DFT results

We ran rev-vdW-DF2//r2SCAN+rVV10 on a neutral Al atom on Si's site in clean Si(001)-2×1 (2.36 nm² cell) (remark: r2SCAN+rVV10 missed its lab check; includes a rearrangement of the surface; may include the trapping of the dopant's carrier) and found that its E_seg(9→3), site below a dimer row, negative = favourable is -0.68 eV and its energy of the atom in the fourth layer under a dimer row relative to the ninth layer is -0.26 eV.
We ran PBEsol ΔSCF on r2SCAN+rVV10 geometries on a C atom (in C3H8ClOSi; bonded to 3 H and C) of the adsorbed product of the step O-Si(nPr)Cl2* + H2O → O-Si(nPr)Cl(OH)* + HCl (earlier: Si(nPr)Cl3 binds at O-H and loses Cl as HCl) on (101) face of alpha-cristobalite SiO2 carrying 4.9 hydroxyls per square nanometre as single silanols (coverage 0.61 per nm²) (remark: its lab check passed, but had no case like this; the product may have lower forms) and found that its carbon 1s ionisation energy referred to the adsorbate-free surface's vacuum level after calibration against a single measured line is 289.92 eV.
We ran RPBE//rev-vdW-DF2 on the bond scission of adsorbed N2H4 that gives NH2NH* and H* on ruthenium (0001) and found that its E_TS − E_IS, with the adsorbed reactant as initial state is 0.92 eV and its E_TS relative to the gas-phase reactant is 0.13 eV.
When the gas-phase oxidative-addition pathway from W(CO)5 + NH3 to WH(NH2)(CO)5 is calculated with ωB97X-D3(BJ), the Hirshfeld charge of the tungsten atom in the product is 0.12 e.
We ran BEEF-vdW on rescaled rev-vdW-DF2 geometries on Si in place of one Mo atom 2.4 Å below the Si-terminated hexagonal MoSi2(10-11) surface (remark: the same calculation in rev-vdW-DF2 missed its lab check on pure metals) and found that its ΔE_sub (Si from Si(s), Mo to Mo(s)) is 3.24 eV and its segregation energy E_seg with respect to the same type of site at a depth of 4.6 Å (negative if this site is favoured) is -1.01 eV.
We ran HSE06 on r2SCAN geometries on GaN [P63mc] (wurtzite structure, in shear on (0001) along [1-100], other stresses relaxed) (remark: on a coarse k-mesh that may miss the band edges) and found that its band gap at the r2SCAN maximum stress is 1.93 eV.
We ran r2SCAN ΔSCF on HSE06 geometries on a Hf atom (bonded to 7 O at 2.00 to 2.22 Å; 2.6 Å from the defect's centre; 1.5 Å into the monoclinic HfO2 from the interface) at interstitial H (charge +1; 0.4 Å into the amorphous SiO2 from the interface) in a stack of HfO2 (monoclinic, (001) orientation) on SiO2 (amorphous) (remark: atoms' shifts narrowly missed their lab check; one small model of the interface; the frozen core made Hf's shifts 21% too large in test molecules) and found that its ΔE_B(Hf 4f) relative to the average inside defect-free monoclinic HfO2 is 0.52 eV.
We ran ωB97M-V//ωB97X-D3(BJ) on the gas-phase EI fragmentation pathway WF4(NH2) + e⁻ → [WF4]⁺ + NH2 + 2e⁻ (remark: not checked against measurements) and found that its thermochemical onset at 0 K is 12.62 eV.
When interstitial O in amorphous In-Ga-Zn oxide (In:Ga:Zn = 1:4:1) (charge 0, as a peroxide ion, with O bonded to Ga at 1.89 Å, In at 2.11 Å, and O bonded to Ga at 1.94 Å, Zn at 2.10 Å) is calculated with r2SCAN (remark: a learned potential made the glass), the d(O–O) is 1.447 angstrom, the highest local vibrational mode frequency of the defect (harmonic, frozen host) is 942 cm⁻¹ and the average net Bader charge on that O is -0.71 e.
We ran transition-state theory on HSE06-D3(BJ)//r2SCAN+rVV10 with a ωB97M-V cluster correction on the etch step (*Si)2SiF2 + HF(g) + H2O(g) → (*Si)SiF3 + *SiH + H2O(g) (HF breaking the Si-Si back bond, with H2O as the proton's relay; once the site has reacted with 1 HF) on Si0.5Ge0.5(100)-(2×1), with one H on each dimer atom (at the Si that starts bonded to F at 1.60, F at 1.61, Si at 2.34 and Si at 2.35 Å, whose 2.35 Å bond breaks, 1.22 nm² cell) (remark: r2SCAN+rVV10 missed its lab check on barriers; one random arrangement of the alloy) and found that its base-10 logarithm of the first-order rate constant in s⁻¹ for reaction of the adsorbed reactant at 25 °C is -11.7, its base-10 logarithm of the first-order rate constant in s⁻¹ for reaction of the adsorbed reactant at 250 °C is -2.0 and its base-10 logarithm of the first-order rate constant in s⁻¹ for reaction of the adsorbed reactant at 600 °C is 3.0.
When an ordered monolayer of the thiol C6H6S (R-SH → RS* + ½ H2, R = phenyl) on clean Mo(110) (4.09 molecules per nm², 2 per cell) is calculated with r2SCAN+rVV10 on rev-vdW-DF2 geometries (remark: this kind of calculation missed its lab check; such changes were mostly too negative), the work function difference (coated minus uncoated) is -1.80 eV.
We ran HSE06 on a Ru interstitial defect (Ru_i) in baddeleyite-type HfO2 (charge +2, spin 1, about Ci symmetry) (remark: the ground state is unsure) and found that its summed spin population Σρ(Hf) is -0.01 electrons, its summed spin population Σρ(O) is 0.37 electrons and its summed spin population Σρ(Ru) is 1.64 electrons.
We ran LDA on GaN (wurtzite), Gd content 16.7% of cation sites ((0001) film at 0% biaxial strain, one quasi-random Ga40Gd8N48 cell, single domain) (remark: not checked against measurements) and found that its piezoelectric coefficient e33 is 1.27 C/m², its piezoelectric coefficient e31 is -0.59 C/m², its piezoelectric coefficient e15 is -0.36 C/m² and its e31,f is -1.10 C/m².
When InCl3 on an initially clean (100) surface of TiN (coverage 0.86 per nm², intact) is calculated with r2SCAN+rVV10 (remark: partly dissociated, with a bond stretched by over 18%), the shortest Cl-Ti bond length between adsorbate and surface is 2.45 angstrom and the maximum adsorption-induced In–Cl bond length change is 0.518 angstrom.
When gaseous MoCl3(NCMe)2 (name: bis(acetonitrile)trichloromolybdenum) is calculated with r2SCAN-D4//ωB97X-D3(BJ) (remark: not checked against measurements), the vertical ionisation energy (VIE) is 6.36 eV, the adiabatic ionisation energy is 5.86 eV, the electron affinity at the fixed neutral geometry is 0.84 eV, the adiabatic electron affinity (anion is a weakly bound complex of fragments) is 1.60 eV and the VDE of the anion (dissociated into weakly bound fragments) is 2.94 eV.
We ran HSE06 on r2SCAN+rVV10 geometries on the antipolar Pbca polymorph of Hf0.5Zr0.5O2 co-substituted with gadolinium (6.25% of metal sites) and cerium (3.12% of metal sites) and compensated by oxygen vacancies (1.56% of oxygen sites) (stress-free, one quasi-random Zr15Hf14Gd2CeO63 cell) (remark: not checked against measurements) and found that its energy relative to the polar orthorhombic Pca2_1 phase is -1.7 meV per formula unit.
When a Cd-on-Al substitution (Cd_Al) in α-Al2O3 [R-3c] (net spin 1 μB at charge 0 and 0 μB at charge -1) is calculated with HSE06 (remark: such energies were too low in their lab check), the vertical emission energy for radiative electron capture at charge state 0 is 5.90 eV, the vertical absorption energy for exciting an electron from the defect at charge -1 to the conduction band is 7.64 eV, the vertical optical emission energy, defect to valence band, charge -1 before capture is 0.47 eV and the vertical photoionisation energy for hole release from charge state 0 is 2.22 eV.
When AlCl3(OH2)(g) dissociating to AlCl3(g) and H2O(g) is calculated with r2SCAN-D4//ωB97X-D3(BJ) (remark: not checked against measurements), the bond dissociation energy (BDE) at 0 K is 1.14 eV.
When an O atom (of a hydroxyl; neighbours Zn at 2.10 Å (which has 4 O), In at 2.28 Å (5 O), In at 2.36 Å (6 O); H at 0.998 Å; 1.0 Å from the defect) at interstitial H (charge +1; as a hydroxyl; nearest metals Zn at 2.5 Å, In at 2.6 Å, In at 2.7 Å, In at 3.1 Å and Ga at 3.2 Å) in a-In–Ga–Zn–O with cation ratio In:Ga:Zn = 5:1:6 (1 eV broadening, energy scale calibrated to ZnO's measured peak) is calculated with LAK with a full core hole on r2SCAN geometries (remark: not checked against measurements; a learned potential made the glass), the O K-edge absorption cross section at the 1st of 2 peaks is 0.83 Mb and the absolute height of the 2nd of 2 peaks in the oxygen K-edge absorption spectrum is 1.23 Mb.
When planar-constrained hexagonal h-GaN with 4.17% of the cations replaced by Gd (stress-free, one quasi-random Ga46Gd2N48 cell) is calculated with LDA (remark: not checked against measurements), the energy difference from the wurtzite phase, E − E_wurtzite is 451.8 meV per formula unit.
When CH3NCCH2 adsorbed on Si-terminated NiSi2(111) is calculated with r2SCAN+rVV10//rev-vdW-DF2 (remark: the same calculation in rev-vdW-DF2 missed its lab check on binding energies), the adsorption free energy in the harmonic approximation at 200 °C and 10 Pa is -0.90 eV, the adsorption free energy in the harmonic approximation at 300 °C and 10 Pa is -0.60 eV and the adsorption free energy in the harmonic approximation at 400 °C and 10 Pa is -0.31 eV.
When CuH(ad) + H(ad) → Cu(ad) + H2(ad) on Cu(111) is calculated with rev-vdW-DF2 (remark: this method puts whole depositions too far uphill), the reaction energy at infinite separation of the adsorbed species is 0.14 eV.
When the gas-phase ligand exchange Ru(C2H5)Cp(CO)2 + Al(CH3)3 → Ru(CH3)Cp(CO)2 + Al(C2H5)(CH3)2 is calculated with ωB97X-D3(BJ), the ΔS_TS (298 K, 1 bar, singlet, step 1 of 2, vs. separated reactants) is -215.2 J/(mol K) and the zero-point energy contribution to the transition-state enthalpy relative to the separated reactants (singlet pathway, step 1 of 2) is 8.6 kJ/mol.
We ran ωB97M-V//ωB97X-D3(BJ) on the gas-phase dissociation SiH2(thf) → SiH(thf) + H (thf: tetrahydrofuran) (remark: not checked against measurements) and found that its bond dissociation energy (BDE) at 0 K is 3.35 eV.